Q: What does PBEsol give for the (11$\bar{2}$0) ordered Ga$_{0.5}$Al$_{0.5}$N surface (space group P3m1) (6.3 Å film)?
A: The theoretical band gap is 2.26 eV.

Measurements on bulk HfSe2 (P-3m1) find a band gap of 1.1 eV.
Q: What does LDA (VWN) give for a 2D sheet of 1T-HfSe$_2$ (1 layer)?
A: The theoretical band gap is 0.39 eV.

Q: What does PBE0 give for Hg1 Se1 Te1 Zn1 (space group P3m1)?
A: The theoretical band gap is 0.96 eV.

When bulk Ag (Fm-3m) is measured, the band gap is 0 eV (a metal, no gap).
Task: estimate the PBEsol result for the (0001) 4H-Ag surface (space group P6$_3$/mmc) (7.0 Å film).
Answer: theoretical band gap 0.00 eV

As measured, bulk SiO2 (quartz, P3121) has a band gap of 9.0 eV (approximate).
Task: estimate the HSE06@PBE result for the (0001) alpha-quartz SiO$_2$ surface (space group P3$_2$21) (9.1 Å film).
Answer: theoretical band gap 5.73 eV

Task: estimate the r2SCAN result for O9 Ru1 Sr3 Ti2 (space group P$\bar{3}$m1).
Answer: theoretical band gap 0.00 eV

Task: estimate the HSE06@PBE result for Br5 Cl5 Rb2 Sn4 (space group Cm).
Answer: theoretical band gap 3.68 eV

Task: estimate the PBE result for Li1 Mg2 (space group P$\bar{3}$m1).
Answer: theoretical band gap 0.00 eV